First-principles data

We ran PBEsol on Ti2Fe3Al (P4/mmm, tetragonal) and found that its ΔEf is -0.47 eV per atom.

We ran PET-OMAD-S (machine-learned potential) on Hf4SiC3 (P63/mmc, hexagonal) and found that its ΔEf is -0.95 eV per atom.

We ran r²SCAN on EuAgSF (P4/nmm, tetragonal) (remark: doubtful: it includes the strain energy of another functional's geometry) and found that its ΔEf is -2.23 eV per atom.

We ran LAK on NaC (Fm-3m, cubic) (remark: doubtful: it includes the strain energy of another functional's geometry) and found that its ΔEf is 2.53 eV per atom. In experiments on Na2C2 (I41/acd), the formation enthalpy is 17.18 kJ/mol (298 K).

We ran PBEsol on Ni5Si (Pmmn, orthorhombic) (ferromagnetic configuration) and found that its ΔEf is -0.33 eV per atom.

We ran HSE06 on TaTiCo3Al3 (Pmm2, orthorhombic) (remark: doubtful: it includes the strain energy of another functional's geometry) and found that its ΔEf is -0.03 eV per atom.

When Ni2AgS4 (P2/m) is calculated with PBEsol, the ΔEf is -0.29 eV per atom.

When NaTlIn2Cl4 (P2/m) is calculated with PET-OMat-S (machine-learned potential), the ΔEf is -1.24 eV per atom.